With GGA-PBE, we obtain for the (110) surface of NaScPd2 (P4/mmm) (4.6 Å film) an electron work function of 3.2 eV.

With PET-OMat-S (machine-learned potential), we obtain for ordered Ge0.5Sn0.5Si2N4 (Pm, #6) a compression modulus of 169 GPa.

Calculations on W2GeSi3 (Amm2) with PBE+rVV10L (remark: doubtful) yield a density of states N(E) averaged over approximately E_F ± 0.2 eV of 0.123 states/eV per atom.

Calculations on InAlB4N3P3 (Cm, #8) with r²SCAN (remark: doubtful: it includes the strain energy of another functional's geometry) yield a ΔH_f of -0.3 eV/atom.

With DFT-LDA, we obtain for the (100) surface plane of Zr2CN (P4/nmm, #129) (film 9.8 angstroms in thickness) a density of states N(E) averaged over approximately E_F ± 0.2 eV of 0.395 states/eV per atom.

Calculations on VTiSi4 (Amm2, #38) with rVV10 (remark: doubtful: it includes the strain energy of another functional's geometry) yield a ΔH_f of -0.3 eV/atom.

Calculations on the (10-10) surface plane of AlSc2N3 (P-3m1, #164) (film 10.8 angstroms in thickness) with PW91 yield an ionization potential (IP) of 4.0 eV.

With GGA-PBEsol, we obtain for Al substituting for Si (next to 6 Co, 1 Ni and 6 Si) in Co3NiSi4 (R3) (25% Al) (remark: doubtful: the average over energy may be far from the value at the Fermi level itself, and can even change the other way) a density of states N(E) averaged over approximately E_F ± 0.4 eV of 0.441 states/eV per atom.

Calculations on the (10-10) surface of HgZnS2 (P63mc) (10.2 Å film) with GGA-PBEsol yield an E_vac − E_CBM of 4.8 eV.

With GGA-PBEsol, we obtain for the (100) surface plane of Sn2PbBaO6 (I-42m, #121) (film 8.8 angstroms in thickness) (remark: doubtful: it includes the strain energy of another functional's geometry) a γ_surf of 1.2 J m-2.

With revPBE+D3(BJ), we obtain for Ga replacing Au (Ga_{Au}) (site 1 of 3) in Sn3CuAu2 (P-31m, #162) (dopant: Ga, 25%) a density of states N(E) averaged over approximately E_F ± 0.4 eV of 0.387 states/eV per atom.

With r2SCAN+SOC, we obtain for the (010) surface plane of TiTaSi2 (Cmmm, #65) (film 11.1 angstroms in thickness) (remark: doubtful: it includes the strain energy of another functional's geometry) a γ_surf of 1.3 J m-2.

With r2SCAN+D3(BJ)-ATM, we obtain for the (100) surface plane of Al2GaCa3Sb (Imm2, #44) (film 8.6 angstroms in thickness) a density of states N(E) averaged over approximately E_F ± 0.2 eV of 0.338 states/eV per atom.

Calculations on the (11-20) surface plane of ScYO3 (P3m1, #156) (film 5.3 angstroms in thickness) with GGA-PBE yield an E_vac − E_CBM of 1.6 eV.

Calculations on a sheet of ordered BiSbS1.5Te1.5 (Cm, #8) (2-layer slab) with HSE06@PBE yield a calculated minimum vertical band gap of 0.810 eV.

Calculations on a neutral O-site vacancy (V_{O}) (site 1 of 4) in Zr2HfBa3O9 (P2/m, #10) (30 atoms per supercell, pure elements as reference) with MACE-MPA-0 (machine-learned potential) yield a ΔE_f of 6.4 eV.

Calculations on the (0001) surface plane of HfCu2P2 (P-3m1, #164) (film 6.1 angstroms in thickness) with DFT-LDA (remark: doubtful) yield an electron work function of 4.5 eV.

Calculations on a sheet of TaHfS2Te2 (P2/m, #10) (1-layer) with DFT-LDA (remark: doubtful: it includes the strain energy of another functional's geometry) yield a ΔH_f of -0.9 eV/atom.

Calculations on Ag replacing Fe (Ag_{Fe}) in CdI2-type FeBr2 (P-3m1, #164) (dopant: Ag, 11.1%) with rev-vdW-DF2 yield a total spin moment m_s of the cell of 33 μ_B and a largest single-site spin moment (m_max) of 3.502 μ_B.

With r2SCAN+rVV10, we obtain for a sheet of SnSb2Te4 (R-3m) (2 layers) a m_e* of 0.11 m₀.

With rev-vdW-DF2, we obtain for the (010) surface plane of orthorhombic MgSiN2 (Pna2_1, #33) (film 16.2 angstroms in thickness) (remark: doubtful: it includes the strain energy of another functional's geometry) a γ_surf of 2.3 J m-2.

Calculations on Cl replacing S (Cl_{S}) (site 2 of 2) in Zn3S2Se (P3m1, #156) (1 out of 8) with GGA-PBEsol yield a lattice parameter along the a axis of 3.890 Å, a lattice parameter c of 9.511 Å, a mean dopant–neighbour distance over the 4 closest atoms of 2.536 Å and an atomic volume change ΔΩ/Ω_0 of 2.834 %.

Calculations on CuCoAl2 (P4/mmm, #123) with GGA-PBE (remark: doubtful: it includes the strain energy of another functional's geometry) yield a ΔH_f of -0.4 eV/atom.

With GGA-PBE, we obtain for ordered Ga0.5Al0.5N (Cm, #8) a lattice parameter along the a axis of 11.66 Å, a b lattice parameter of 3.172 Å and a lattice parameter c of 7.520 Å.

Calculations on neutral F in an interstitial position (F_{i}) in ordered Ba0.5Ca0.5Ga2P2 (P-3m1, #164) (30 atoms/cell) with GGA-PBE yield a density of states N(E) averaged over approximately E_F ± 0.4 eV of 0.107 states/eV per atom.

Calculations on the (110) surface plane of Ru2NbTi (P4/mmm, #123) (film 8.6 angstroms in thickness) with GGA-PBE yield an electron work function of 4.1 eV.

With SevenNet-0 (machine-learned potential), we obtain for PdAg2H4 (I4/mmm, #139) (remark: doubtful: it relaxed to a cell whose proportions differ from the given one's by over 8%) a ΔH_f of 0.1 eV/atom.

Calculations on the (10-10) surface plane of wurtzite AlN (P6_3mc, #186) (film 5.4 angstroms in thickness) with DFT-LDA yield a calculated energy band gap of 2.6 eV. In experiments on bulk AlN (2H, P63mc), the band gap is 6.2 eV (300 K).

With GGA-PBE, we obtain for Pb replacing Ag (Pb_{Ag}) in delafossite AlAgO2 (R-3m, #166) (1 out of 7) a lattice parameter along the a axis of 2.928 Å, a lattice parameter c of 18.93 Å, a mean dopant–neighbour distance over the 2 closest atoms of 2.332 Å and an atomic volume change ΔΩ/Ω_0 of 2.408 %.

Calculations on Cs4Sb3As2P (Cm) with r²SCAN (remark: doubtful: it includes the strain energy of another functional's geometry) yield a ΔH_f of -0.5 eV/atom.

Calculations on a (0001) film of BiRb3 (about 12 Å thick, with cesium in place of the outermost rubidium) with HSE03 yield an E_vac − E_CBM of 1.8 eV.

Calculations on a sheet of WSSe (Cm, #8) (3-layer slab) with rev-vdW-DF2 (remark: doubtful) yield an ionization potential (IP) of 5.2 eV.